HSE06-D3(BJ)//r²SCAN+rVV10 gives the etch step HF(g) → F (on 1 Hf) + H (on 1 O) (HF splitting its H-F bond, starting over Hf and O) on clean monoclinic HfO2(-111) surface (periodic surface cell, 1.31 nm² in area) (remark: not checked against measurements) an E_ads before reaction (negative = bound) of -0.28 eV and a reaction energy with the separated reactants as the zero of energy of -2.11 eV.
transition-state theory on rev-vdW-DF2//r²SCAN+rVV10 gives the etch step ClF3(g) → ClF2 (on 1 O) + F (on 1 Mo) (ClF3 breaking its Cl-F bond) on bare (010) surface of α-MoO3 (periodic surface cell, 1.29 nm² in area) (remark: not checked against measurements; the slab may be too thin) a common logarithm of the reaction frequency per free site in s⁻¹ at 25 °C, gas supplied at 1 Torr of -4.2, a common logarithm of the reaction frequency per free site in s⁻¹ at 250 °C, gas supplied at 1 Torr of -2.3, a common logarithm of the reaction frequency per free site in s⁻¹ at 600 °C, gas supplied at 1 Torr of -1.1, a base-10 logarithm of the forward rate constant in s⁻¹ at 25 °C, with the adsorbed state as the initial state of 3.7 and a base-10 logarithm of the forward rate constant in s⁻¹ at 250 °C, with the adsorbed state as the initial state of 6.9.
rev-vdW-DF2 on r²SCAN+rVV10 geometries predicts that one CH4 molecule in CH2-bridged OSG (SiCOH) with CH2 at 25% of the bridging sites (modeled as Si32C16O48H32) (lowest-energy solute site in one amorphous cell, centred 2.9 Å from the nearest atom of the solute-free host, minimum solute–host separation r(H–H) = 2.57 Å) (remark: not checked against measurements; the glass is a bond-switching model) has an incorporation energy relative to the isolated gas species (negative if bound) of -0.33 eV.
r²SCAN+rVV10 on rev-vdW-DF2 geometries gives an ordered monolayer of the phosphonic acid C6H6F9O3P (R-PO(OH)2 → RPO3H* + ½ H2, R = 1H,1H,2H,2H-perfluorohexyl) on bare W(110) (remark: this kind of calculation missed its lab check) a SAM packing density with the lowest energy per adsorbate (2.36 vs 2.83 vs 3.54) of 3.54 molecules/nm².
r²SCAN predicts that interstitial H in amorphous InGaZnO4 (charge -1, as a hydroxyl whose O is bonded to Zn at 2.02 Å, Zn at 2.06 Å, In at 2.22 Å, with the next O 1.95 Å from H) (remark: a learned potential made the glass; this method's wavenumbers just missed their lab check) has a harmonic O-H stretching frequency of 3559 cm^-1, an O-H bond length of 0.973 Å and a H Bader charge of 0.59 e.
GGA-PBEsol predicts that the [010] step on the (100) surface of TiN [Fm-3m] (no reconstruction, monolayer-high, from the (201) vicinal surface with 4.2 Å wide terraces) (remark: rough, as it depends on the slab's thickness; such dipoles came out smaller than the few measured ones) has a step-edge dipole p_step per unit cell along the step (positive if the work function drops) of -0.018 D.
rev-vdW-DF2 predicts that benzaldehyde adsorbed on Mo(110), with half a layer of O in threefold hollows (2×1) (undissociated, 0.89 molecules/nm²) has a shortest bond from adsorbate O to surface Mo of 2.10 Å.
GGA-PBEsol predicts that LiB [P63/mmc] (r2SCAN structure) (remark: the lattice has imaginary phonons at 295 K in one or more functionals) has an areal ballistic conductance for transport normal to the (0001) plane of 0.733 ×10¹⁵ S/m², an areal ballistic conductance for transport normal to the (10-10) plane of 0.212 ×10¹⁵ S/m², an areal ballistic conductance for transport normal to the (11-20) plane of 0.216 ×10¹⁵ S/m² and an areal ballistic conductance for transport normal to the (10-11) plane of 0.555 ×10¹⁵ S/m².
transition-state theory on r²SCAN+rVV10 gives (dimethylamino)trimethylsilane adsorbed on Co(0001) with 1 ML of H in fcc hollow sites (0.84 nm² of surface per supercell) (remark: not checked against measurements; another reaction may be faster) an activation energy for molecular desorption from the Arrhenius equation at 250 °C of 0.54 eV, a log10(ν_des / s⁻¹) for desorption of the intact molecule at 250 °C of 16.7, a lg(k_des/s⁻¹), molecular desorption, T = 150 °C of 10.2, a lg(k_des/s⁻¹), molecular desorption, T = 250 °C of 11.5, a lg(k_des/s⁻¹), molecular desorption, T = 350 °C of 12.3 and a lg(k_des/s⁻¹), molecular desorption, T = 450 °C of 12.9.
HSE06 predicts that O_i point defect near the interface of a-HfO2 on a-In3GaZn2O8 (0.4 Å into the amorphous In3GaZn2O8 from interface 1, bonded to 1 Hf + 1 O + 2 Zn at charge 0, bonded to 2 In + 2 Zn at charge -2) (remark: one site in one model) has a M_tot (spin) for charge state 0 of 0.00 μB, a nearest-neighbour distance of the O atom (O–O), q = 0 of 1.471 Å and an IAO atomic charge of O for the defect in charge state 0 of -0.60 e.
r²SCAN+rVV10//rev-vdW-DF2 gives CH2C(a) → CHC(a) + H(a) on the Pt(111) facet (remark: not checked against measurements) a reaction energy with each species adsorbed separately of 0.76 eV.
ωB97X-D3(BJ) predicts that gaseous TeI2⁺ (doublet, cation of: tellurium diiodide) has a net atomic charge of tellurium in the Hirshfeld scheme of 0.53 e, a Hirshfeld (stockholder) charge of each I atom of 0.24 e, a Te Hirshfeld spin population of 0.64 and a Hirshfeld spin population on each I atom of 0.18.
r²SCAN with a full core hole gives an O atom (of a hydroxyl; neighbours Ga at 1.88 Å (which has 4 O), Ga at 2.08 Å (5 O); H at 0.977 Å; 0.98 Å from the defect) at interstitial H (charge +1; as a hydroxyl; nearest metals Ga at 2.4 Å, Ga at 2.5 Å, Ga at 2.5 Å, Ga at 2.7 Å and Ga at 2.8 Å) in amorphous Ga2O3 (1 eV broadening, energy scale calibrated to ZnO's measured peak) (remark: not checked against measurements; a learned potential made the glass) an oxygen K-shell absorption cross-section σ at the spectrum's only peak of 1.35 Mb.
ωB97M-V/C-PCM//B3LYP-D4 with no outer waters gives the aqueous equilibrium [Ge(OH)5]⁻ + H3PO4 ⇌ [Ge(HPO4)(OH)3]⁻ + 2 H2O (ligand, in any protonation state: phosphate) (remark: not checked against measurements, and ωB97M-V/SMD's mean absolute error on binding constants is 8.1 log units) a decimal logarithm of the equilibrium constant K at 25 °C of 11.1.
PBEsol on r²SCAN+rVV10 geometries predicts that Ta-doped 180° (100) domain wall (Ta on the Hf site) in the polar orthorhombic Pca2_1 phase of HfO2 (unflipped tetragonal distortion, zero polar-layer shift across the wall, q = +1, defect at x = 0, y = 0, z = 0 of the nonpolar parent cell, areal density 1/(51 Å²) on the wall, wall migration with oxygen remaining in the same tetrahedral hole) (remark: not checked against measurements; depends on the cell's width) has an intrinsic domain-wall motion barrier (no defect) for the same wall area of 0.321 eV.
r²SCAN ΔSCF on HSE06 geometries gives an In atom (bonded to 5 O at 2.10 to 2.20 Å; 0.6 Å into the amorphous Al2O3 from the interface) in a stack of amorphous Al2O3 on amorphous In3GaZn2O8 (remark: atoms' shifts narrowly missed their lab check; one small model of the interface; includes this model's interface dipole) an In 3d chemical shift from the average binding energy in the bulk-like region of the amorphous In3GaZn2O8 of 0.39 eV.
ωB97M-V/SMD//B3LYP-D4 gives the aqueous oxidation of the Si-H bond of Si(SiH3)(PH2)(OH)-H (a cluster model of silicon with phosphorus) by HO2⁻ (3 further explicit waters, etchant at 1 mol/L, multistep oxidation) (remark: this method missed its lab check) a Gibbs energy change ΔG for forming the prereaction complex from the separated reactants at 25 °C of -7.9 kJ/mol, a ΔG‡(TS1) vs. separated reactants (Si–O formation, 25 °C) of 14.6 kJ/mol, a free energy of the adduct intermediate relative to the isolated reactants at 25 °C of -5.1 kJ/mol and a Gibbs free energy change from the separated reactants to the product complex at 25 °C of -455.2 kJ/mol.
r²SCAN+rVV10 gives the reaction GeH2(g) + Cl* → GeH2Cl* (insertion in a surface bond) at a surface Ge atom next to Ge on Cl-covered Si(001)-2×1 (2.36 nm² cell) (remark: not checked against measurements) an E_ads before reaction (negative = bound) of -0.59 eV and a reaction energy with the separated reactants as the zero of energy, to the product of -2.35 eV.
ωB97M-V//r²SCAN+rVV10 predicts that the reaction Si-H* + HfCl4 → Si-HfCl3* + HCl (ligand exchange on a hydrogen-ended surface) on Si(111) surface with every top-layer Si atom singly H-terminated (slab model with a 1.15 nm² lateral cell) (remark: not checked against measurements) has a forward reaction barrier from the adsorbed state of 2.21 eV, an ETS relative to separated reactants of 1.77 eV, a backward barrier from the adsorbed products of 0.42 eV and an overall barrier height, largest energy difference between any state and a later, higher one, counting desorption of 2.21 eV.
ωB97M-V/SMD//B3LYP-D4 with no outer waters gives the dication [In(C2H3O3)(H2O)4]²⁺ in water (octahedral, singlet, ligand bound by 1 alcohol OH and 1 carboxyl O, protonated at coordinated alcohol O; ligand, in any protonation state: glycolate) an energy of the highest occupied molecular orbital of -10.601 eV, a LUMO energy (may be a diffuse state) of -0.102 eV, a solvation free energy (continuum model) of -1087.4 kJ/mol and an electric dipole moment with respect to the center of mass of 21.71 D.
ωB97X-V gives an intermediate in the gas-phase formation of WH(O)F3 and AlH2F from WOF4 and AlH3 via ligand exchange (spin multiplicity 1, containing both the breaking and the forming bonds) a W–F separation for the bond that undergoes scission in the reaction of 2.24 Å, a Mayer bond order of the W–F bond broken in the reaction of 0.26, an Al–H separation for the bond that undergoes scission in the reaction of 1.87 Å, a Mayer bond order of the Al–H bond broken in the reaction of 0.29, a W–H distance (bond formed in the reaction) of 1.83 Å and a MBO(W–H) for the bond formed during the reaction of 0.63.
PBE0-D3(BJ)//ωB97X-D3(BJ) gives the gas-phase dissociation Cu(acac)(N2) → Cu(N2) + acac (acac: acetylacetonato) (remark: not checked against measurements; a ligand is only loosely held, with no true bond) an energy required to break the bond at T = 0 K of 4.05 eV.
r²SCAN-D4//ωB97X-D3(BJ) predicts that the gas-phase dissociative ionization e⁻ + GeCl2(thf) → GeCl2 + THF⁺ + 2 e⁻ (thf: tetrahydrofuran) (remark: not checked against measurements) has a thermodynamic threshold (T = 0 K) of 9.73 eV.
rev-vdW-DF2 with HSE06 band edges gives Nb-site Cr (Cr_{Nb}) in ζ-Nb2O5 (μi = μi(pure element) for every species) (remark: not checked against measurements) a defect formation energy with EF halfway between the VBM and CBM of 4.01 eV and a thermodynamically stable charge state at EF = E_VBM + Eg/2 of 1 e.
scalar-relativistic ωB97M-V predicts that a single gas-phase pair of neutral As and Cd atoms (lowest electronic state found, unrestricted calculation) (remark: unlike r2SCAN's) has a difference between the numbers of majority- and minority-spin electrons at 0.35 Å of 3.
ωB97M-V/SMD//B3LYP-D4 predicts that the aqueous cleavage of the Si-O bond of SiF3-OB(OH)3⁻ (a cluster model of borosilicate glass) by water (extra explicit H2O: 3, medium: pure water, mechanism: associative) (remark: this method missed its lab check) has an electronic energy of the reactant complex relative to the isolated reactants of -39.0 kJ/mol, a TS1 electronic energy relative to the free reactants (Si-O bond forms) of -33.8 kJ/mol, a relative electronic energy of the first intermediate (adduct, separated reactants = 0) of -40.0 kJ/mol, an electronic energy of TS2 (H transfer) relative to the separated reactants of -30.3 kJ/mol, an Eel(INT2, adduct) − Eel(separated reactants) of -66.4 kJ/mol and a ΔEel of the H-transfer transition state TS3 vs. separated reactants of -35.8 kJ/mol.
HSE06 ΔSCF on r²SCAN geometries predicts that O-site N complexed with Zn-site Al (N_{O}–Al_{Zn}) in ZnO (charge 0, atom: O with 1 Al at 1.81 Å and 3 Zn at 2.01 to 2.05 Å, 1.8 Å from the defect) (remark: such values missed their lab check) has a change in oxygen 1s binding energy from its perfect-crystal value of 0.55 eV.
r²SCAN+rVV10 predicts that an F atom (bonded to 5 Mg of the surface) of reacted CF2 (split into CO (with O from the slab, on Mg) and 2 × F (on Mg)) on bare MgO(100) surface (at a coverage of 0.71/nm²) (remark: other products may be lower) has a min. F-Mg bond length (to surface) of 2.06 Å, a longest F–Mg(surf) bond length of 2.37 Å and a height above the topmost non-hydrogen atom of the adsorbate-free surface of -0.1 Å.
RPBE + transition-state theory with a kT/h prefactor gives a regular In–O linkage near the interface of an amorphous Al2O3 film on a bixbyite In2O3(001) surface (0.3 Å into the amorphous Al2O3 from interface 1, total charge 0, reaction: In-O + H2 → In-H + H-O) (remark: one path at one site in one model; the bonds that change differ from those named; the products have a lower arrangement; not checked against measurements) a common logarithm of the zero-point-corrected back-reaction rate in s⁻¹ at 125 °C of 5.8 and a common logarithm of the zero-point-corrected back-reaction rate in s⁻¹ at 400 °C of 8.9.
r²SCAN+rVV10 gives the reaction O-H* + MoOCl4 → O-MoOCl3* + HCl on hydroxylated α-cristobalite SiO2(101) (4.9 single silanols/nm²) (1.63 nm² of surface per supercell) a qB(reacting O, TS) from Bader charge analysis of -1.39 e, a qB(reacting H, TS) from Bader charge analysis of 0.53 e, a qB(reacting Mo, TS) from Bader charge analysis of 2.49 e and a qB(reacting Cl, TS) from Bader charge analysis of -0.59 e.
transition-state theory on optB88-vdW//r²SCAN+rVV10 predicts that tricarbonyl(cycloheptatriene)molybdenum adsorbed on a full inhibitor layer of (dimethylamino)trimethylsilane (bound by SiMe3(NMe2) + H* → SiC3H9* + C2H7N; 2.7 per nm²), less one molecule per cell, on amorphous Al2O3 surface bearing 7.2 OH groups per nm² (1.11 nm² supercell, gas pressure 10 Pa) (remark: not checked against measurements; one patch of a glass that a learned potential made; the slab has a lower form; with estimated vibrations) has a log10 θeq of the intact molecule at 250 °C, neglecting reactions of -4.7.
B2GP-PLYP-D3(BJ)//ωB97X-D3(BJ) predicts that the gas-phase dissociative electron attachment e⁻ + WMe → W⁻ + CH3 (remark: not checked against measurements) has a thermodynamic threshold (T = 0 K) of 1.74 eV.